Calculated properties

| compound | space group | case | functional | remark | result |
|---|---|---|---|---|---|
| a (111) superlattice of perovskite SrTiO3 and CaHfO3 | - | 3 and 1 cation planes in turn, stress-free, space group R3, pseudocubic axes a ≤ b ≤ c | PBEsol on r2SCAN+rVV10 geometries | not checked against measurements | a-axis Born effective charge averaged over the Ti atoms 6.55 e; mean Ti BEC along b 6.55 e; ⟨Z*cc⟩ of Ti 6.56 e; a-axis Born effective charge averaged over the Hf atoms 6.43 e; mean Hf BEC along b 6.44 e; ⟨Z*cc⟩ of Hf 6.45 e |
| amorphous InGaZnO₄ | - | O atom (bonded to 1 In and 2 Ga; 2.56 Å from the defect) at interstitial H (charge +1; as a hydroxyl; nearest metals Ga at 2.4 Å, Ga at 2.6 Å, In at 2.7 Å, In at 2.8 Å and In at 2.8 Å) | r²SCAN | such values missed their lab check; a learned potential made the glass | ¹⁷O quadrupole coupling C_Q (eQV_zz/h) 5.82 MHz; η (EFG) 0.61 |
| one Al atom on free-standing pristine monolayer 1H-MoS2, at 2% biaxial tension | - | where it lands | r2SCAN+rVV10 | the spin state depends on the k-mesh | Hirshfeld moment on Al 0.01 μ_B; net magnetic moment (spin) 1 μ_B |
| AlH(hfac)* dissociation to AlH* + hfac* on the (111) face of iridium | - | hfac: hexafluoroacetylacetonate | optB88-vdW//rev-vdW-DF2 | this method puts whole depositions too far uphill; a bond is so stretched that an adsorbate may be little more than its pieces | ΔE of reaction with adsorbates at infinite separation 1.43 eV |
| alpha-Al₂O₃ | - | point defect P_O, total magnetic moment 0 μB for q = +7 and 1 μB for q = +6 | HISS | it has rearranged away from the named sites; one charge is never the lowest (negative U); the same atoms are lower as another defect; an unsure charge correction; such values missed their lab check | spectral width of the emission at T = 0 K (e⁻ capture, initial q = +7) 0.73 eV; full width at half maximum of the emission band at 0 K for hole capture at charge +6 0.82 eV |
| isolated neutral Na–Cr atom pair | - | lowest potential curve found, separated-atom asymptote set to zero | scalar-relativistic CCSD(T) | not checked against measurements | interatomic potential energy U(r) at r = 0.15 Å 9249.3 eV; interatomic potential energy U(r) at r = 0.2 Å 5272.0 eV; interatomic potential energy U(r) at r = 0.25 Å 3300.4 eV; interatomic potential energy U(r) at r = 0.3 Å 2231.2 eV; interatomic potential energy U(r) at r = 0.35 Å 1571.1 eV; interatomic potential energy U(r) at r = 0.4 Å 1090.4 eV |
| polar orthorhombic (Pca21) HfO2 with Y on 6.25% of the cation sites, compensating vacancies on 1.56% of the O sites and uncompensated vacancies on 3.12% of the O sites | - | stress-free, one quasi-random Hf30Y2O61 cell | r2SCAN+rVV10 | not checked against measurements; an electronic state is unsure | average clamped static dielectric constant 21.0; average high-frequency dielectric constant ε∞ 5.07; static dielectric tensor component ε11 at fixed strain, with 1 along the long axis a 18.9; constant-strain static dielectric constant, b-axis component 22.2; static dielectric constant along the polar c axis at fixed strain 21.9 |
| substitutional F at the O site in a-InGaZnO with In:Ga:Zn = 2:1:2 | - | O site originally coordinated by Zn (1.97 Å) and two In (2.04 and 2.09 Å) | HISS | a learned potential made the glass; not checked against measurements; one site in one model | E_CBM - E(-/+) -1.26 eV |
| H-terminated Si(110) except at the reaction site | - | reaction Si3H8(g) → Si2H5* + SiH3* (dissociative adsorption) at two bonded surface atoms (bare Si and bare Si), in-plane supercell area 1.25 nm² | transition-state theory on HSE06-D3(BJ)//r2SCAN+rVV10 with a ωB97M-V cluster correction | r2SCAN+rVV10 missed its lab check on barriers; a lower path may exist | log10 of the rate coefficient in s⁻¹ for crossing the barrier out of the adsorbed state at 800 °C 9.7; log10 of the rate coefficient in s⁻¹ for crossing the barrier out of the adsorbed state at 1000 °C 10.2 |
| 4H-SiC | P63mc | Tc on Si's site, on the hexagonal site of Si, net spin 1 μB at charge 0 and 0 μB at charge -1 | DD-r2SCAN | - | E(-/0) - E_VBM 2.60 eV; E_CBM - E(-/0) 0.90 eV |
| hydroxylated anatase TiO2(001), with 4.7 terminal OH per nm² | - | O atom (in C2F3O2; bonded to C; accepting an H bond from O) of the adsorbed product of the step OH* + CF3COOH → O2CCF3* + H2O, coverage 0.78 per nm² | r2SCAN+rVV10 | the real surface's full reconstruction is left out; the product may have lower forms | O-C bond distance 1.21 Å; acceptor···H separation in the H bond accepted from O–H 1.62 Å; height z (z = 0 at the top heavy atom of the adsorbate-free surface) 1.5 Å |
| the gas-phase reaction HCl → Cl + H | - | - | optB88-vdW//PBE0-D3(BJ) | not checked against measurements | ΔH_rxn at 298 K 428.4 kJ/mol |
| amorphous oxide with a metal composition of In:Ga:Zn = 1:1:4 | - | In atom (bonded to 5 O at 2.06 to 2.18 Å), pristine, quenched model 1 | LAK on r2SCAN geometries | such values missed their lab check, which had only other elements; a learned potential made the glass | ¹¹⁵In NQCC (C_Q) 87 MHz |
| a-Si₂N₂O surface with 1.7 NH₂ nm⁻², 3.4 OH nm⁻² and 3.4 NH nm⁻² | - | tetrakis(ethylmethylamido)hafnium adsorbed, in-plane cell area 1.18 nm² | r2SCAN+rVV10 | crowded by its periodic images; one patch of a glass that a learned potential made; the slab has a lower form | dipole moment change per cell upon adsorption (positive end outward = positive) 0.25 e Å; zero-point energy correction to the adsorption energy 0.11 eV; harmonic adsorption entropy at 250 °C and 1 bar -279 J/(mol K) |
| the reaction RhO(hfac)* → RhO* + hfac* on Rh(211) | - | hfac: hexafluoroacetylacetonate | harmonic transition-state theory on r2SCAN+rVV10//rev-vdW-DF2 | the same calculation in rev-vdW-DF2 missed its lab check on barriers; the barrier may be too low, as DFT didn't follow the whole path; the saddle is mainly another motion than the bond's breaking; the slab's lower magnetic state isn't used | log10 of the forward rate coefficient in s⁻¹ at 200 °C 5.9; log10 of the forward rate coefficient in s⁻¹ at 300 °C 7.2; log10 of the forward rate coefficient in s⁻¹ at 400 °C 8.2; log10 of the site-normalized backward rate constant in s⁻¹ at unit coverages, 300 °C 5.8 |
| bare (101̄0) facet of AlN | - | etch step *NH2 + *NH → *N + NH3(g) (NH3 forming from NH2 and a neighbouring NH; once the site has reacted with 3 HF), 0.93 nm² slab cell | RPBE//r2SCAN+rVV10 | not checked against measurements; the initial surface may have a lower form | E_rxn to the isolated products 3.71 eV; reaction energy to the adsorbed products, before desorption 2.55 eV |
| [Ge(C₂O₄)(OH)₂(H₂O)₂] in aqueous solution | - | octahedral, singlet, ligand bound by 2 carboxyl O; ligand, in any protonation state: oxalate | B3LYP-D4/C-PCM with no outer waters | - | internuclear distance between the most positively charged H and the O bonded to it 0.975 Å; vibrational zero-point energy 276.6 kJ/mol; ligancy of Ge 6 |
| the reaction PF* → F* + P* on Si-terminated Mo3Si(110) | - | - | rev-vdW-DF2 | this method missed its lab check | forward barrier Ea,fwd, referenced to the adsorbed reactant 0.01 eV |
| loss of one H atom from adsorbed CHOH to the Ni(111) surface, leaving COH* and H* | - | - | rev-vdW-DF2 | - | dTS(C-H), breaking bond 1.50 Å; magnitude of the imaginary frequency at the transition state in the rigid-slab approximation 574 cm-1; transition-state net Bader charge of the adsorbate -0.26 e; ZPE(TS) − ZPE(reactant state) -0.09 eV |
| gas-phase dissociation SnH3(OiPr)⁻ → SnH2(OiPr)⁻ + H | - | - | ωB97M-V//ωB97X-D3(BJ) | not checked against measurements | 0 K dissociation energy 0.93 eV |
| gaseous GaFI | - | name: fluoroiodogallium | ωB97X-D3(BJ) | - | Ga partial atomic charge (Hirshfeld) 0.42 e; F partial atomic charge (Hirshfeld) -0.31 e; I partial atomic charge (Hirshfeld) -0.11 e; Hirshfeld ρs(Ga) 0.65; Hirshfeld ρs(F) 0.08; Hirshfeld ρs(I) 0.26 |
| β-Si₃N₄ | #176 | P_Si-V_N, charge +1, spin 1/2, on the N site with 3 Si at a mean 1.74 Å, about C1 symmetry, nucleus: N with 1 P at 1.68 Å and 2 Si at 1.75 to 1.77 Å, 1.68 Å from the atom with the most spin | r2SCAN on HSE06 geometries | this charge is never the stable one; in a test radical the isotropic part was over 25% off the all-electron value | isotropic part of the nitrogen-14 hyperfine tensor 17.3 MHz; dipolar hyperfine coupling T of ¹⁴N (A∥ = A_iso + 2T) 2.42 MHz |
| amorphous phosphosilicate with a 1:8 phosphorus-to-silicon atom ratio (represented by Si₃₂P₄O₇₄) | - | reaction P=O + HF → P(F)-OH of one molecule with one P=O bond, for one 1.46 Å P=O bond chosen for a low-energy transition state, attacked P bonded to 4 O, double-bonded O to 1 P | r2SCAN on r2SCAN+rVV10 geometries | not checked against measurements; the glass is a bond-switching model | energy of the unreacted molecule adjacent to the bond vs. the isolated molecule and guest-free glass -0.48 eV |
| SiN:H (amorphous, H content 20 at.%, model Si₄₄N₆₂H₂₆) | - | one Ne atom, bottleneck site of one supercell, within a ring formed by 9 Si and 9 N atoms, centred 1.67 Å from the closest atom of the undistorted network, shortest contact Ne···H = 2.04 Å | PBE0-D3(BJ) on r2SCAN+rVV10 geometries | not checked against measurements; the glass is a bond-switching model | permeation energy barrier ΔE_perm (top of the easiest pathway through the glass, with the free gas as zero) 0.54 eV; migration energy Em (deepest site to the peak of the lowest-barrier path across the glass) 0.64 eV |
| a stack of MoS2, WS2 and WS2 (bottom to top) in AbA BcB CbC stacking | - | sites lettered from the bottom, anions in capitals, strained to a common lattice | HSE06 on r2SCAN+rVV10 geometries | not checked against measurements | CBM weight on layer 2 from the bottom 0.00 %; CBM weight on layer 3 from the bottom 0.00 % |
| amorphous oxide with a metal composition of In:Ga:Zn = 1:2:1 | - | O atom (bonded to 3 Ga; 3.13 Å from the defect) at interstitial H (charge -1; as H on metal; nearest metals Zn at 1.8 Å, In at 1.9 Å, Zn at 2.8 Å, Ga at 3.0 Å and Zn at 3.2 Å) | LAK on r2SCAN geometries | such values missed their lab check; a learned potential made the glass; usually not the lowest form at this charge; includes a lasting rearrangement of the glass | ¹⁷O quadrupole coupling C_Q (eQV_zz/h) 4.42 MHz |
| amorphous InZnO_x (In/Zn = 1/5) | - | In atom (bonded to 5 O and 1 H; to 5 O without the defect; 1.90 Å from the defect) at an O vacancy holding two H (charge 0; as two H on metals; the missing O was bonded to 3 In; nearest metals In at 2.0 Å, In at 2.3 Å, In at 2.8 Å, Zn at 3.5 Å and Zn at 3.6 Å) | LAK on r2SCAN geometries | such values missed their lab check, which had only other elements; a learned potential made the glass | ¹¹⁵In NQCC (C_Q) 113 MHz |
| monoclinic HfO₂(1̄11) fluorinated to 18.3 F atoms/nm² | - | surface F atom (bonded to 2 Hf; 1.1 Å below the adsorbate-free surface's top heavy atom; one of 2 alike) beside intact adsorbed SiMe3Cl, coverage 0.76 × 10¹⁴ cm⁻² | r2SCAN ΔSCF on r2SCAN+rVV10 geometries | its lab check passed, but had no case like this; the surface is metastable, as it has a lower form; a bond of the surface opens | F 1s core-electron binding energy (CEBE) from the adsorbate-free substrate's vacuum level on a scale anchored to one measured line 692.89 eV |
| zinc-blende AlAs | F-43m | interstitial Pd | DD-RSH-CAM | a lower state may be missing; a further charge may be stable; this method missed its lab check | highest thermodynamically stable charge state 1 e; minimum stable charge q_min 0.00 e |
| deprotonation of aqueous [FeF₂(H₂O)₄] to give [FeF₂(OH)(H₂O)]⁻, 2 H₂O and H⁺ | - | - | ωB97M-V/SMD//B3LYP-D4 with no outer waters and a literature proton hydration energy | this method missed its lab check; the method's mean absolute error on like measurements is 4.1 log units | pKa (25 °C) 13.1; standard Gibbs free energy of reaction at 25 °C 75.0 kJ/mol |
| gaseous YCp2 | - | name: bis(cyclopentadienyl)yttrium | binary-encounter-Bethe (BEB) theory on Hartree-Fock orbitals with an ωB97M-V threshold | not checked against measurements; Hartree-Fock's electronic state may differ from DFT's | peak value of the total electron ionisation cross-section Q_ion 26.7 Å²; position of the maximum in the electron ionisation cross-section 68 eV |
| the reaction CCHO* + O* → CCO* + OH* on Ru(10-15) | - | - | r2SCAN+rVV10//rev-vdW-DF2 | the same calculation in rev-vdW-DF2 missed its lab check | Ea relative to separately adsorbed reactants 2.30 eV |